When the reaction O-[C6H12BO2]* + Hf(NMe2)4 → O-Hf(NMe2)3* + [C6H12BO2]NMe2 (Hf(NMe2)4 = tetrakis(dimethylamido)hafnium) at a full inhibitor layer of pinacolborane (bound by HBpin + H* → BC6H12O2* + H2; 3.3 per nm²), less one molecule per cell, on a-HfO₂ with an OH site density of 6.7 sites/nm² (1.19 nm² surface unit cell) is calculated with ωB97M-V//r2SCAN+rVV10 (remark: not checked against measurements; one patch of a glass that a learned potential made), the adsorbed-product state energy with respect to the isolated reactants is -0.59 eV and the net reaction energy with reactants and products at infinite separation is -0.31 eV.
We ran transition-state theory on optB88-vdW//r2SCAN+rVV10 on the reaction HfCp2Me2 → Hf(C5H5)2Me* + Me* (HfCp2Me2 = bis(cyclopentadienyl)dimethylhafnium) at a full inhibitor layer of butanethiol (bound by BuSH → C4H9S* + ½ H2; 6.1 per nm²), less one molecule per cell, on clean tungsten (110) surface (in-plane cell area 1.48 nm², pressure of the gas 10 Pa) (remark: not checked against measurements; from a constrained structure, not a true saddle; the reference layer relaxed to a lower form; with estimated vibrations) and found that its Arrhenius activation energy for reaction from the adsorbed state (250 °C) is 4.25 eV, its log10 of the rate constant from the adsorbed state in s⁻¹ at 250 °C is -30.9 and its log10 of the reaction probability per surface collision at 250 °C is -42.3.